Computed values

substrate-free ultrathin film of anatase-type TiO₂ (parent space group I41/amd, (001) orientation, 6 cation layers), (2×2) surface cell of 57 Å², 6 H₂O adsorbed per side by r2SCAN on r2SCAN+rVV10 geometries (remark: not checked against measurements; these methods wrongly put other TiO2 phases below rutile) -> 0 K formation energy E_f relative to bulk rutile (P42/mnm) and H₂O(g) -178.3 meV per cation, parent-crystal energy referenced to the bulk P42/mnm rutile phase -42.5 meV per cation